First-principles data

According to r2SCAN+rVV10, Sr₂C₃ (space group #12) has a V/N of 17.1 Å^3/atom.
According to r2SCAN, KLa4SiTe4 (space group R-3m) has a V/N of 35.5 Å^3/atom.
At the r2SCAN+rVV10 level, NaCu₃S₂ (space group #155) (treated as non-magnetic) shows a V/N of 16.6 Å^3/atom.
According to r2SCAN, SrCa3Lu8O16 (space group P-4m2) has a V/N of 15.2 Å^3/atom.